{"formula": "disordered RuO2 layer on Ru(0001), with 3.8 OH per nm² (a model of ruthenium's native oxide)", "case": "reaction C4H12NOSi* + H2 → C4H13NOSi + H* at a full inhibitor layer of bis(dimethylamino)dimethylsilane (bound by SiMe2(NMe2)2 + H* → SiC4H12N* + C2H7N; 1.9 per nm²), 1.57 nm² cell", "xc": "optB88-vdW//r²SCAN+rVV10", "remark": "r2SCAN+rVV10 missed its lab check on layers' densities and losses; its electronic state is in doubt; one patch of a glass that a learned potential made; the reference surface relaxed to a lower form; the surface rearranged as it relaxed", "activation barrier (from the adsorbed state) [eV]": 0.29, "transition-state energy (relative to the separated reactants) [eV]": 0.21, "reaction energy (from the separated reactants to the adsorbed products) [eV]": -0.51, "reaction energy (from the separated reactants to the separated products) [eV]": 1.12, "desorption energy of the gaseous product [eV]": 1.64}
{"formula": "bare Ru(0001) surface", "case": "tricarbonyl(trimethylenemethane)ruthenium adsorbed on a full inhibitor layer of (3-aminopropyl)triethoxysilane (bound by APTES → SiC9H22NO3* + ½ H2; 1.3 per nm²), less one molecule per cell,, lateral cell area 1.57 nm², under 10 Pa of gas", "xc": "transition-state theory on r²SCAN+rVV10", "remark": "not checked against measurements; with estimated vibrations", "log10 of the equilibrium fractional coverage by the intact molecule, ignoring reactions (250 °C)": -2.8}